Calculated properties

wurtzite ZnO (space group P63mc), Ru on Zn's site, charge +1, spin 5/2, about C3v symmetry, nucleus: O with 3 Zn at 2.02 Å and 1 Ru at 2.05 Å, 2.05 Å from the atom with the most spin, mean of 4 alike by r2SCAN on HSE06 geometries -> ¹⁷O quadrupolar coupling constant CQ -0.15 MHz, atomic spin population (Voronoi partitioning) 0.284 electrons
clean TiN(100) surface, reaction [C5HF6O2]* + Ru(tmm)(CO)3 → [C5HF6O2]Ru(tmm)(CO)2* + CO (Ru(tmm)(CO)3 = tricarbonyl(trimethylenemethane)ruthenium) at a full inhibitor layer of hexafluoroacetylacetone (enol) (bound by Hhfac → C5HO2F6* + ½ H2; 2.8 per nm²), surface cell area 1.78 nm², p = 10 Pa by transition-state theory on rev-vdW-DF2//r2SCAN+rVV10 (remark: not checked against measurements; from a constrained structure, not a true saddle; its electronic state is in doubt; the final products' energy is unknown; with estimated vibrations) -> log10 of the site-normalized net reaction rate in s⁻¹ at 150 °C, with competing channels neglected -71.5, log10 of the site-normalized net reaction rate in s⁻¹ at 250 °C, with competing channels neglected -58.3, log10 of the site-normalized net reaction rate in s⁻¹ at 350 °C, with competing channels neglected -49.3
cubic zincblende AlN having O on 6.25% of its anion sites and compensating vacancies on 2.08% of its cation sites, Al47N45O3 supercell, cell shape and volume relaxed to zero stress by r2SCAN+rVV10 (remark: the same calculation in HSE06 missed its lab check) -> theoretical band-gap energy (counting any defect levels) 2.81 eV
Ga(CH5N)H3 in the solid state (where CH5N has the SMILES string CN), C2/c molecular crystal with 4 formula units in the primitive unit cell by rev-vdW-DF2 (remark: this method missed its lab check on differences between like compounds) -> ΔZPVE (solid → vapor) -4.6 kJ/mol
gas-phase dissociative electron attachment e⁻ + Rh(NH2)(chd) → Rh(NH2)⁻ + chd, chd: 1,3-cyclohexadiene by r2SCAN-D4//ωB97X-D3(BJ) (remark: not checked against measurements) -> Eth (thermochemical, 0 K) 2.40 eV
gas-phase reaction PtMe2(cod) + H2 → PtHMe(cod) + CH4, cod: 1,5-cyclooctadiene by r2SCAN-D4//PBE0-D3(BJ) (remark: not checked against measurements) -> reaction enthalpy change, ΔH_rxn (298 K) -50.3 kJ/mol
In-Ga-Zn oxide (amorphous, 3:2:1 metal atomic ratio), In atom (neighbours O at 2.06, 2.10, 2.12, 2.18, 2.28 and 2.43 Å; nearest metal Ga at 3.15 Å; 4.6 Å from the defect) at an O vacancy (charge +1; the missing O was bonded to 1 In and 2 Ga; nearest metals In at 2.1 Å, Ga at 2.2 Å, Ga at 2.4 Å, Ga at 3.2 Å and In at 3.8 Å) by HSE06 on r2SCAN geometries (remark: not checked against measurements; a learned potential made the glass; this method's Ga and In couplings were 30 to 70% too small in two measured radicals; the isotropic part lacks core polarization; this form is never the stable one in HSE06) -> isotropic ¹¹⁵In HFCC 52.2 MHz, ¹¹⁵In hyperfine interaction along the principal axis of weakest coupling 50.2 MHz, ¹¹⁵In hyperfine coupling tensor principal component (intermediate in magnitude) 50.5 MHz, ¹¹⁵In hyperfine interaction along the principal axis of strongest coupling 55.9 MHz
h-BN monolayer, free-standing, with a 21.8° tilt grain boundary of 5- and 7-membered rings with like-atom N-N bonds, and one Ti atom by RPBE on r2SCAN+rVV10 geometries (remark: the same calculation in r2SCAN+rVV10 missed its lab check) -> maximum binding energy over all sites, relative to the free atom (positive = bound) 3.35 eV, ΔE_min (ref. adatom on pristine sheet) -2.98 eV
rutile TiO2 with 1 Al for Ti and 1 interstitial H in 8 formula units, lowest arrangement found, (110) film clamped to the lattice of SnO2, space group P1, the ideal rutile cell's axes a ≤ b, single domain at 0 K and fixed strain by DFT (LDA) (remark: the same calculation in r2SCAN+rVV10 missed its lab check; the cell is polar, so this may be a frozen ferroelectric's response; r2SCAN+rVV10 missed a lab check of how strain shifts anatase's soft mode; undoped rutile TiO2 comes out much too soft) -> polarisation response to a 1 MV/cm field normal to the film, in the more polarisable sense 4.75 μC cm⁻², volumetric energy storage density (ESD) at 1 MV/cm across the film thickness in the softer bias polarity 2.34 J/cm³
bcc Mo Σ17 (1 -5 5)/(-7 -1 1) asymmetric grain boundary (61.9°) with interstitial C, MLFF-screened site, rank 20 out of 64 counting from the most stable, areal solute concentration 0.71 atoms/nm² by r2SCAN + Landauer transport (remark: this method missed its lab check on pure metals' clean boundaries) -> solute contribution to the specific grain boundary resistance 0.026 fΩ m², specific resistance 0.978 fΩ m², 1 − T̄ for electrons incident from the (1 -5 5) grain (T̄ = mean transmission probability) 52.8 %, 1 − T̄ for electrons incident from the (-7 -1 1) grain (T̄ = mean transmission probability) 55.3 %, area-normalised Landauer conductance, G/A 0.5525 ×10¹⁵ S/m²
substitutional Cu on the Al site at the Σ3 (111)[1-10] symmetric tilt grain boundary of CsCl-type RuAl, 0.62 nm² per solute atom by RPBE (remark: not checked against measurements) -> min E_seg vs. substitutional solute in bulk RuAl (E_seg < 0: segregation favored) -0.60 eV
Ru growth on Ru(0001) by thermal ALD with an EBBDRu/CH3CH2I/H2 pulse sequence, doses: 10 Pa for 2 s then 100 Pa for 10 s then 100 Pa for 10 s, with 5 s purges, PhEt: ethylbenzene by a mean-field microkinetic model on r2SCAN+rVV10//rev-vdW-DF2 (worse than guessing on published processes) (remark: this model missed its lab check; the precursor already loosens a ligand as it lands; the model has no sink for the precursor's carbon, so any that stays limits growth) -> T_low of the atomic layer deposition window, scanned from 50 to 400 °C 400 °C
acetone adsorbed on Ir(111), with a quarter layer of O in fcc hollows (2×2), intact molecule, surface coverage 0.98 nm^-2 by rev-vdW-DF2 (remark: not checked against measurements) -> adsorption energy E_ads (negative = exothermic) -0.94 eV
gaseous AlOI, name: iodooxoaluminium by binary-encounter-Bethe (BEB) theory on Hartree-Fock orbitals with an ωB97M-V threshold (remark: not checked against measurements) -> ionization rate constant Kiz for Maxwellian electrons at Te = 2 eV 3.3e-16 m³/s, ionization rate constant Kiz for Maxwellian electrons at Te = 3 eV 2.6e-15 m³/s, ionization rate constant Kiz for Maxwellian electrons at Te = 5 eV 1.6e-14 m³/s, ionization rate constant Kiz for Maxwellian electrons at Te = 10 eV 7.5e-14 m³/s
individual Sb atom on the (0001) surface of Co by RPBE (remark: the same calculation in r2SCAN+rVV10 missed its lab check on barriers) -> lowest hopping diffusion barrier 0.033 eV
antiparallel bilayer of SnS2 on H-MoTe2 sliding from AbA BaC to AbA CbA stacking, stacking listed bottom to top, anions in uppercase, layers strained to a common in-plane lattice constant by DFT (LDA) (remark: not checked against measurements; the LDA lacks long-range dispersion) -> interlayer Eb (AbA BaC) 14.00 meV Å⁻²
bare bixbyite In2O3(111), O atom (in C5H7O2; bonded to C, and to In of the surface; one of 2 alike) of reacted acetylacetone (enol) (split into C5H7O2 (on In) and H (on O)), coverage 0.56 per nm² by PBEsol ΔSCF on r2SCAN+rVV10 geometries (remark: other products may be lower) -> BE(O 1s) relative to E_vac of the surface prior to adsorption (single-line experimental calibration) 536.76 eV, ΔBE(O 1s) vs. the substrate peak 1.65 eV
isolated system of one neutral copper atom and one neutral iodine atom, putative electronic ground state by scalar-relativistic r2SCAN -> HOMO eigenvalue at an interatomic distance of 0.7 Å -1.79 eV, HOMO eigenvalue at an interatomic distance of 0.8 Å -3.61 eV, HOMO eigenvalue at an interatomic distance of 0.9 Å -5.68 eV, HOMO eigenvalue at an interatomic distance of 1 Å -5.99 eV, HOMO eigenvalue at an interatomic distance of 1.1 Å -6.38 eV, HOMO eigenvalue at an interatomic distance of 1.2 Å -6.83 eV
non-polar Pbcn phase of HfO2 with 6.25% of the cations replaced by Ti, epitaxial constraint: polar phase (001), biaxial strain -3%, orientation of lowest energy for this phase, 1 SQS, Hf30Ti2O64 by DFT-r2SCAN (remark: not checked against measurements) -> theoretical band-gap energy (counting any defect levels) 4.02 eV
amorphous indium gallium oxide with an atomic In:Ga ratio of 1:2, O atom (neighbours Ga at 1.89 Å (which has 4 O), Ga at 1.95 Å (3 O), In at 2.16 Å (5 O), In at 2.28 Å (7 O); 3.01 Å from the defect) at an O vacancy holding one H (charge 0; as H on metal; the missing O was bonded to 2 Ga; nearest metals Ga at 1.6 Å, Ga at 1.9 Å, Ga at 2.6 Å, In at 3.2 Å and Ga at 3.5 Å) by LAK on r2SCAN geometries (remark: not checked against measurements; a learned potential made the glass; it may ionize in a larger cell; this form is never the stable one in HSE06) -> isotropic hyperfine interaction constant of the ¹⁷O nucleus -67.1 MHz, ¹⁷O HFC tensor principal value of least magnitude -60.6 MHz, intermediate-magnitude principal value of the ¹⁷O hyperfine tensor -60.7 MHz, principal ¹⁷O HFCC (largest in magnitude) -80.0 MHz
Si36N22C28H54 model of a-SiCN:H at 39 at% H, reaction Si-CH3 + H2 → Si-H + CH4 of one molecule with one Si-CH3 bond, at one typical 1.88 Å bond of the attacked SiC4 unit, leaving-group C attached to 3 H and 1 Si, its other bonds at 107°, 113° and 115° to this one by PBE0-D3(BJ) on r2SCAN+rVV10 geometries (remark: the same calculation in r2SCAN+rVV10 missed its lab check on reaction energies; the glass is a bond-switching model) -> overall reaction energy from the separated molecule and glass to the reacted glass and gaseous by-product (negative if exothermic) -0.19 eV
zinc-blende GeSi (space group F-43m), Mg on Ge's site by DD-RSH-CAM (remark: a charge may not be stable) -> free-to-bound emission linewidth at 300 K (electron capture in charge state 0) 0.19 eV
W_Si defect 4.4 Å beneath the Co/Si-terminated (100) surface of CoSi by rev-vdW-DF2 (remark: this method missed its lab check on pure metals; the clean slab may be magnetic) -> substitutional energy of W at the Si site (μ_W and μ_Si from the pure solids) 2.09 eV
a-Mo80O20, liquid-quenched by r2SCAN on PBEsol geometries (remark: a learned potential made the glass) -> total DOS per atom at the Fermi energy 0.63 states/(eV atom)